First-principles data

When RhCl3 + HI → RhCl2I + HCl (gas-phase protonolysis) is calculated with ωB97X-D3(BJ), the length of the newly formed Rh–I bond in the first product is 2.46 Å, the Mayer bond order of the first product's new rhodium–iodine bond is 1.20, the Hirshfeld stockholder charge on the first product's rhodium atom is 0.39 e, the new H–Cl bond length in the second product is 1.28 Å and the Mayer's bond order for the new hydrogen-chlorine bond in the second-listed product is 0.99.
When the gas-phase protolysis Rh(acac)(cod) + HI → Rh(cod)I + Hacac (Hacac: acetylacetone (enol), acac: acetylacetonate, cod: 1,5-cyclooctadiene) is calculated with ωB97X-D3(BJ), the length of the newly formed Rh–I bond in the first product is 2.56 Å, the Mayer bond order of the first product's new rhodium–iodine bond is 0.90, the Hirshfeld stockholder charge on the first product's rhodium atom is 0.31 e, the new H–O bond length in the second product is 1.01 Å and the Mayer's bond order for the new hydrogen-oxygen bond in the second-listed product is 0.86.
We ran ωB97X-D3(BJ) on gaseous RhI⁺ (quartet, cation of: rhodium monoiodide) (remark: a ground state's spin is unsure) and found that its r(Rh-I) is 2.506 Å.